Calculated properties

[BEEF-vdW] Sc3Cd2In (space group P4/mmm): E_form = -0.30 eV atom⁻¹
[PBEsol] Yb2O2Te (space group P-3m1), pressure: 3 GPa: compression modulus = 130 GPa
[HSE06] PdCrTe4 (space group P2/m): DOS within ~0.2 eV of E_F = 0.274 states/eV per atom, spin polarisation near the Fermi level = 10.31 %, highest spin magnetic moment among all atomic sites = 3.258 Bohr magnetons
[mBEEF] NaClF (space group I4/mmm), +1.6% biaxial strain in the (110) plane: hole effective mass (harmonic mean over directions) = 1.936 mₑ
[MACE-MPA-0 (machine-learned potential)] Zn2ScPN4 (space group I-4): atomic volume = 11.6 Å3/atom
[PBEsol] Ir4AgCu (space group Amm2), under uniaxial strain of -1.2% in the [010] direction: DOS within ~0.2 eV of E_F = 1.217 states/eV per atom, total energy per atom referenced to zero strain = 1.877 meV per atom, axial stress under uniaxial loading (tensile positive) = -4.249 GPa
[PBEsol+DMFT] Cu2SiSe4 (space group I-42m), ε_biax = +2.4% in the (110) plane, all other strains zero: largest long-lived d-shell local moment in the paramagnetic state = 0.028 Bohr magnetons, largest instantaneous d-shell magnetic moment = 0.434 Bohr magnetons, quasiparticle mass renormalization = 1.012
[HSE06] Hf5CrN6 (space group C2/m) (remark: not the ground state): E_form = -1.54 eV atom⁻¹